Simulation summary

According to r2SCAN+rVV10, sphalerite-type BeO with Mg occupying 25% of the cation sublattice (fully relaxed Be36Mg12O48 supercell, one special quasi-random structure) has a volume per cation site of 15.82 Å³.

At the PBE0-D3(BJ)//ωB97X-D3(BJ) level, the gas-phase reaction MoOF4 + CH3CH(CH3)OH → MoO(CH3CH(CH3)O)F3 + HF (remark: the same calculation in ωB97M-V missed its lab check on transition metals' reaction enthalpies) shows a reaction enthalpy at 298 K of -15.6 kJ/mol.

At the RPBE//r2SCAN+rVV10 level, Cl-covered Pd(111) at a coverage of 5.1 Cl atoms/nm², starting from the clean surface (0.79 nm² supercell) (remark: its electronic state is in doubt; r2SCAN+rVV10 missed its lab check on level shifts; r2SCAN+rVV10's magnetism here may be an artefact) shows a work function of 5.47 eV and a change in work function from the unmodified surface of 0.44 eV.

At the r2SCAN level, substitutional N on the O site (N_O) in hexagonal La2O3 (overall spin moment 1 μB when the defect charge is +2, 0 μB when it is +1) (remark: one charge is never the lowest (negative U)) shows a mass-weighted displacement ΔQ between the charge states (+2/+1) of 3.53 amu^½ Å and a largest displacement of an atom between the charge states (+2/+1) of 0.31 Å.

At the r2SCAN+rVV10 level, a shorted metal-ferroelectric-metal structure of Pca2_1 Hf0.5Zr0.5O2(001) with N-terminated TiN(111) as top and bottom electrodes (8 cation planes thick, ordered alloy, rock-salt TiN strained to fit the film, abrupt single-domain model, polarization counted from cubic fluorite, with 1/2 O added and 1/2 H added for each outermost cation at its top interface, polarized away from the top interface, at the interface that the polarization points toward) (remark: not checked against measurements; an electrode reconstructed; the film reconstructed here) shows an areal density of contacts from the film's Zr to the electrode's N of 7.6 per nm², a shortest length of contacts from the film's Zr to the electrode's N of 2.30 Å, a mean length of contacts from the film's Zr to the electrode's N of 2.61 Å, an areal density of contacts from the film's Zr to the electrode's Ti of 11.4 per nm², a shortest length of contacts from the film's Zr to the electrode's Ti of 3.12 Å and a mean length of contacts from the film's Zr to the electrode's Ti of 3.52 Å.

According to rev-vdW-DF2, an ordered monolayer of the thiol C6H6S (R-SH → RS* + ½ H2, R = phenyl) on adsorbate-free Al(111) surface (2-molecule cell, 4.84 molecules/nm²) has a mean number of bonds to the surface of 2 per molecule and a mean bond length from the molecule's S to the surface's Al of 2.48 Å.

According to r2SCAN+rVV10, the etch step *NH2 + *NH → *N + NH3(g) (NH3 forming from NH2 and a neighbouring NH; once the site has reacted with 3 HF) on pristine TiN(100) surface (1.16 nm² supercell) (remark: not checked against measurements; a higher saddle may lie on the way; the initial surface may have a lower form; the reference surface relaxed to a lower form; the saddle covers only a later part of the step) has an activation barrier of 0.83 eV.

According to HSE06 ΔSCF on r2SCAN+rVV10 geometries, a surface Ga atom (bonded to 3 O, and to O of the adsorbate; 0.1 Å above the adsorbate-free surface's top heavy atom) beside intact adsorbed hexafluoroacetylacetone (enol) on bare β-Ga2O3(010) (coverage 0.73 per nm²) (remark: its lab check passed, but had no case like this; the surface is metastable, as it has a lower form; at best metastable, as a reacted form is lower; a bond of the surface opens) has a core-level Ga 2p3/2 binding-energy shift (relative to the substrate's own line) of 0.47 eV.

At the r2SCAN+rVV10//rev-vdW-DF2 level, the surface reaction CH3CH2OH* → CH3CH2O* + H* over Ru(0001) at a Me-amd coverage of 3.1 per nm² (1.59 nm² cell, Me-amd: N,N'-dimethylacetamidinate) (remark: the same calculation in rev-vdW-DF2 missed its lab check on clean surfaces' barriers) shows an activation barrier from the adsorbed reactant of 0.65 eV and a reverse activation barrier from the separately adsorbed products of 1.00 eV.

According to TASK, the P_Si–H complex near the Si(001)/Si4O5N2 interface (1.0 Å deep in Si, measured from interface 1) (remark: one site in one model; shallow levels aren't counted) has a stable charge across the gap of Si of 0.00 e.

According to LAK ΔSCF on r2SCAN geometries, a Ga atom (neighbours O at 1.82, 1.84, 1.89 and 1.90 Å; nearest metal Ga at 3.06 Å; 2.35 Å from the defect) at interstitial H (charge +1; as a hydroxyl; nearest metals Ga at 2.4 Å, Ga at 2.5 Å, Ga at 2.7 Å, Ga at 3.1 Å and Ga at 3.4 Å) in non-crystalline Ga-Zn oxide of metal composition Ga:Zn = 5:1 (remark: not checked against measurements; a learned potential made the glass; includes a lasting rearrangement of the glass; without the cell's charged background, about 0.2 eV higher per unit of positive charge) has a core-level Ga 2p binding-energy shift (relative to its element's mean in the defect-free film) of 0.56 eV.

According to PBEsol on HSE06 geometries, substitutional Ni on the B site (Ni_B) in BN (F-43m) (charge +1, spin 1, about Cs symmetry, nucleus: N with 3 B at 1.55 to 1.56 Å and 1 Ni at 1.77 Å, 1.77 Å from the atom with the most spin) has an isotropic ¹⁴N hyperfine coupling a of 1.14 MHz, an axial ¹⁴N hyperfine coupling b (A∥ = a + 2b) of -0.95 MHz, a quadrupole coupling eQVzz/h of ¹⁴N of 2.32 MHz and a net spin on the atom (in its Voronoi cell) of 0.043 electrons.

According to LAK on r2SCAN geometries, a Ga atom (bonded to 4 O; 3.34 Å from the defect) at an O vacancy (charge +2; the missing O was bonded to 2 In and 1 Ga; nearest metals In at 2.2 Å, Ga at 2.8 Å, In at 3.0 Å, Zn at 3.2 Å and Ga at 3.3 Å) in amorphous oxide with a metal composition of In:Ga:Zn = 1:3:2 (remark: such values missed their lab check; a learned potential made the glass) has a quadrupole coupling C_Q of ⁷¹Ga of 14.4 MHz.

According to PBEsol on HSE06 geometries, substitutional Hg on the Ga site (Hg_Ga) in GaN (charge 0, spin 1/2, about Cs symmetry, nucleus: Ga with 4 N at 1.94 to 1.95 Å, 1.95 Å from the atom with the most spin) (remark: the isotropic part lacks core polarization) has an isotropic ⁶⁹Ga hyperfine coupling a of -47.8 MHz and an axial ⁶⁹Ga hyperfine coupling b (A∥ = a + 2b) of 1.95 MHz.

At the rev-vdW-DF2 level, an ordered monolayer of the carboxylic acid C19H38O2 (R-COOH → RCOO* + ½ H2, R = octadecyl) on clean θ-TaN(0001) slab terminated in Ta (1-molecule cell, 4.48 molecules/nm²) (remark: this kind of calculation missed its lab check; such tilts were far too large; a carboxylate has bent over, and binds through its carbon too) shows a tilt of the tails from the surface normal of 40 degrees.

At the r2SCAN level, an In atom (bonded to 5 O; 3.66 Å from the defect) at an O vacancy with one H 3.5 Å away (charge -1; as H on metal; the missing O was bonded to 1 Ga and 3 Zn; the metals nearest to the vacant site are Zn at 1.5 Å, Ga at 1.7 Å, Zn at 2.0 Å, In at 3.3 Å and Ga at 3.5 Å) in amorphous In-Ga-Zn oxide (In:Ga:Zn = 3:2:1) (remark: not checked against measurements; a learned potential made the glass; metals trap two of the electrons, and in HSE06 such forms are almost never as stable as charge +1; without the cell's charged background, about 0.2 eV higher per unit of positive charge; with the core hole its sign may differ) shows an initial-state In 1s binding-energy shift (relative to its element's mean in the defect-free film) of -0.29 eV and an initial-state In 1s binding-energy shift (relative to the same atom without the defect) of 0.11 eV.

At the PBE0-D3(BJ)/SMD//B3LYP-D4 level, F⁻-assisted Si–Ge bond oxidation by H2O2 in water for the SiH(GeH3)2-GeH3 cluster model of SiGe (3 additional explicit water molecules, 1 M preassociated etchant, stepwise oxidation) (remark: this method missed its lab check) shows a Gibbs energy of the reactant complex relative to the separated reactants (25 °C) of 21.3 kJ/mol, a Gibbs energy of the first transition state relative to the separated reactants (Si-O forms and 2 H transfers, 25 °C) of 80.4 kJ/mol, a Gibbs energy of the intermediate relative to the separated reactants (adduct, 25 °C) of 74.7 kJ/mol, a Gibbs energy of the second transition state relative to the separated reactants (Ge-O forms, Si-Ge breaks, O-O breaks and H transfer, 25 °C) of 98.4 kJ/mol and a Gibbs energy of the product complex relative to the separated reactants (25 °C) of -369.4 kJ/mol.

At the G0W0@ωB97X-D3(BJ)//ωB97X-D3(BJ) level, gaseous PGMEA (name: 1-methoxy-2-propyl acetate) (remark: not checked against measurements) shows a binding energy of occupied level 19 (counted from the highest, with levels of like energy grouped) of 20.4 eV, a binding energy of occupied level 20 (counted from the highest, with levels of like energy grouped) of 21.7 eV, a binding energy of occupied level 21 (counted from the highest, with levels of like energy grouped) of 23.2 eV, a binding energy of occupied level 22 (counted from the highest, with levels of like energy grouped) of 24.1 eV, a binding energy of occupied level 23 (counted from the highest, with levels of like energy grouped) of 25.5 eV and a binding energy of occupied level 24 (counted from the highest, with levels of like energy grouped) of 31.3 eV.

At the r2SCAN+rVV10 level, an I atom (bonded to Al; accepting 2 H bonds from O; one of 3 alike) of intact adsorbed AlI3 on hydroxylated α-Al2O3(0001) slab carrying 15.3 bridging OH groups per square nanometer of surface (adsorbed at an areal density of 0.73/nm²) shows a bond length I-Al of 2.79 Å, a shortest hydrogen-bond length from H to its acceptor (accepted from O) of 2.47 Å and a height above the adsorbate-free surface's top heavy atom of 2.9 Å.

At the LAK on r2SCAN geometries level, an O atom (neighbours Zn at 1.96 Å (which has 4 O), In at 2.06 Å (3 O), In at 2.06 Å (4 O); 4.24 Å from the defect) at an O vacancy holding one H (charge 0; as H on metal; the missing O was bonded to 1 Ga and 2 Zn; nearest metals Ga at 1.9 Å, Zn at 2.0 Å, Zn at 2.3 Å, In at 2.8 Å and Zn at 3.5 Å) in amorphous oxide with a metal composition of In:Ga:Zn = 1:1:4 (remark: a learned potential made the glass; it may ionize in a larger cell; this form is never the stable one in HSE06) shows a net s spin on the atom (in its PAW sphere) of 0.007 electrons and a net p spin on the atom (in its PAW sphere) of 0.098 electrons.

At the HSE06 on r2SCAN geometries level, an In atom (bonded to 6 O; 2.98 Å from the defect) at interstitial H (charge +1; as a hydroxyl; nearest metals Zn at 2.3 Å, Zn at 2.4 Å, Ga at 2.4 Å, Ga at 2.5 Å and In at 3.0 Å) in amorphous In-Ga-Zn oxide (In:Ga:Zn = 2:3:1) (remark: such values missed their lab check, which had only other elements; a learned potential made the glass) shows a quadrupole coupling C_Q of ¹¹⁵In of 229 MHz.

At the optB88-vdW//rev-vdW-DF2 level, the reaction 4.362 W(s) + N2O(g) → 0.02128 W17O47(s) + 2 W2N(s) (remark: not checked against measurements) shows an electronic reaction energy of -5.22 eV, a reaction free energy with each gas at 1 bar (200 °C) of -4.37 eV, a reaction free energy with each gas at 1 bar (300 °C) of -4.19 eV and a reaction free energy with each gas at 1 bar (400 °C) of -4.01 eV.

According to HSE06-D3(BJ)//r2SCAN+rVV10, the reaction AsH3(g) + Cl* → AsH2* + HCl(g) (exchange with a surface group; the molecule's H atom bonds to the surface group's Cl atom, and the rest of the molecule stays on the surface) at a surface In atom on otherwise clean 2×2-reconstructed InP(111)A (neighbouring P capped by H, 1.80 nm² simulation cell) (remark: not checked against measurements; the barrier may be largely the molecule's release from another site; the saddle may be that of another motion) has an activation barrier (from the adsorbed state) of 1.11 eV, a transition-state energy (relative to the separated reactants) of 0.44 eV, a reverse barrier (from the adsorbed products) of 0.10 eV and an overall barrier (largest rise from any state to a later one, desorption included) of 1.52 eV.

According to r2SCAN, diffusion of interstitial Ni in IrSi (Pnma) (lattice parameters b < a < c) (remark: not checked against measurements) has a migration barrier (along [010]) of 1.96 eV, a migration barrier (in all three dimensions) of 2.46 eV and a solution energy at the highest saddle (against bulk Ni) of 2.77 eV.

At the LAK on r2SCAN geometries level, a Ga atom (neighbours O at 1.82, 1.83, 1.84 and 1.98 Å; nearest metal Ga at 2.78 Å; 1.79 Å from the defect) at an O vacancy (charge +2; the missing O was bonded to 1 In and 2 Ga; nearest metals Ga at 1.8 Å, In at 2.4 Å, Ga at 2.7 Å, Ga at 3.2 Å and In at 3.6 Å) in amorphous oxide with a metal composition of In:Ga:Zn = 1:1:2 (remark: such values missed their lab check; a learned potential made the glass) shows a quadrupole coupling C_Q of ⁷¹Ga of 27.5 MHz and a field-gradient asymmetry η of 0.41.

According to HSE06, a vacancy of P next to interstitial H in zinc-blende GaP (F-43m) (charge -1, spin 1/2, about Cs symmetry, nucleus: Ga with 4 P at 2.35 to 2.37 Å, 3.97 Å from the atom with the most spin) (remark: the isotropic part lacks core polarization) has an isotropic ⁶⁹Ga hyperfine coupling a of 139 MHz and an axial ⁶⁹Ga hyperfine coupling b (A∥ = a + 2b) of 7.02 MHz.

According to r2SCAN, an O atom (bonded to 1 In, 1 Ga and 1 Zn; 2.83 Å from the defect) at an O vacancy holding one H (charge -1; as H on metal; the missing O was bonded to 1 In, 1 Ga and 1 Zn; nearest metals Zn at 1.5 Å, Ga at 1.8 Å, In at 2.0 Å, Ga at 2.7 Å and Zn at 3.5 Å) in amorphous oxide with a metal composition of In:Ga:Zn = 2:1:1 (remark: such values missed their lab check; a learned potential made the glass; the structure isn't a minimum in HSE06; it may ionize in a larger cell; metals trap two of the electrons, and in HSE06 such forms are almost never as stable as charge +1) has a quadrupole coupling C_Q of ¹⁷O of 4.28 MHz and a field-gradient asymmetry η of 0.15.

According to HISS, an O vacancy near the interface of amorphous ZrO2 on amorphous Al2O3 (1.9 Å into the amorphous Al2O3 from interface 1, at a site bonded to 3 Al, Fermi level at the VBM of amorphous ZrO2, against O2 molecules) (remark: one site in one model; includes a wider rearrangement of the stack; not checked against measurements) has a formation energy (charge +1) of 3.19 eV.

According to HSE06, interstitial O near the a-Al2O3/a-SiO2 interface (5.5 Å inside a-SiO2 from interface 1, Si coordination number 2 (q = +1) and 2 (q = -2)) (remark: one site in one model; includes a wider rearrangement of the stack; the defect moves or rebonds away from this site; not converged with the cell's size; its depth differs with its charge; this method missed its lab check) has an effective correlation energy U (charge 0) of 1.79 eV and an effective correlation energy U (charge -1) of -1.56 eV.

According to HSE06 on r2SCAN+rVV10 geometries, a perovskite-type SrTiO3/SrZrO3 superlattice with (001) interfaces (period of 2 + 2 cation planes, relaxed to zero stress) (remark: not checked against measurements) has an energy relative to 0.5 perovskite SrTiO3 + 0.5 perovskite SrZrO3 of 62.3 meV per formula unit.

At the r2SCAN ΔSCF on r2SCAN+rVV10 geometries level, a surface Si atom (bonded to 3 O, and to O of the adsorbate; 0.5 Å below the adsorbate-free surface's top heavy atom) beside reacted acetylacetone (enol) (turned into C5H9O2 (with H from the slab, on Si)) on α-cristobalite SiO2(101) with 4.9 Si-H per nm² (coverage 0.61 per nm²) (remark: its lab check passed, but had no case like this; other products may be lower) shows a core-level Si 2p3/2 binding energy (from the vacuum level of the adsorbate-free surface, calibrated to one measured line) of 108.17 eV, a core-level Si 2p3/2 binding-energy shift (relative to the substrate's own line) of -0.21 eV, an initial-state part of the Si 2p3/2 shift (relative to the substrate's own line) of -0.11 eV and a final-state (screening) part of the Si 2p3/2 shift (relative to the substrate's own line) of -0.10 eV.

According to r2SCAN, substitutional Sc on the Al site paired with substitutional Sc on the Al site (Sc_Al–Sc_Al) in AlN (charge state 0) has a Bader charge of N (one atom 1.3 Å from the defect's centre) of -2.10 e, a Bader charge of N (one atom 2.1 Å from the defect's centre) of -2.26 e, a Bader charge of N (mean over 2 atoms 2.6 Å from the defect's centre) of -2.25 e, a Bader charge of Al (mean over 2 atoms 2.7 Å from the defect's centre) of 2.40 e, a Bader charge of N (mean over 2 atoms 3.1 Å from the defect's centre) of -2.25 e and a Bader charge of N (one atom 3.5 Å from the defect's centre) of -2.26 e.